{"formula": "AlCa2O6Ta", "sg": "Fm-3m", "xc": "r2SCAN", "median optical transition energy E_med [eV]": 8.680}
{"formula": "NaBaAgHfS4", "sg": "P-42c", "xc": "PBEsol", "median optical transition energy E_med [eV]": 5.230}
{"formula": "Ag2BeGeSTe3", "sg": "P1", "case": "at the lattice parameters of BeAg2SnTe3S", "xc": "r2SCAN", "median optical transition energy E_med [eV]": 3.530}
{"formula": "Ba2CuInO3S", "sg": "P4/nmm", "case": "+1.5% shear deformation between [110] and [001]", "xc": "HSE06", "median optical transition energy E_med [eV]": 7.787}
{"formula": "Ga2Al2NAs3", "sg": "P-4m2", "case": "+2.25% biaxial strain in the (001) plane, other dimensions held", "xc": "PBEsol", "median optical transition energy E_med [eV]": 3.939, "strain-induced change in total energy [meV per atom]": 11.19, "mean in-plane stress σ∥ (positive = tensile) [GPa]": 3.932}
{"formula": "Bi2Ca2SeSr2", "sg": "I4/mmm", "case": "at p = 4 GPa", "xc": "r2SCAN", "median optical transition energy E_med [eV]": 3.310}
{"formula": "B4InP3Sb2", "sg": "R3m", "xc": "vdW-DF2", "remark": "doubtful: so small a gap may close between the k-points", "median optical transition energy E_med [eV]": 4.097}
{"formula": "post-perovskite GeMgO3", "sg": "Cmcm", "case": "(100) biaxial strain, ε = +2%", "xc": "PBEsol", "median optical transition energy E_med [eV]": 9.782, "strain-induced change in total energy [meV per atom]": 9.435, "mean in-plane stress σ∥ (positive = tensile) [GPa]": 8.183}
{"formula": "O3PdTe", "sg": "P21/m", "case": "(001) biaxial strain, ε = -1%", "xc": "rev-vdW-DF2", "median optical transition energy E_med [eV]": 4.198, "strain-induced change in total energy [meV per atom]": 0.653, "mean in-plane stress σ∥ (positive = tensile) [GPa]": -0.524}
{"formula": "BaSrSb2O6", "sg": "Cm", "case": "on the lattice of BaSrBi2O6", "xc": "PBEsol", "median optical transition energy E_med [eV]": 4.999}
{"formula": "chalcopyrite CuGaSe2", "sg": "I-42d", "case": "+0.8% biaxial strain in the (110) plane", "xc": "r2SCAN", "median optical transition energy E_med [eV]": 4.165, "strain-induced change in total energy [meV per atom]": 1.109, "mean in-plane stress σ∥ (positive = tensile) [GPa]": 1.060}
{"formula": "MoO12W3", "sg": "I4mm", "case": "ε_[100] = +1.2%, uniaxial", "xc": "TASK", "median optical transition energy E_med [eV]": 5.332}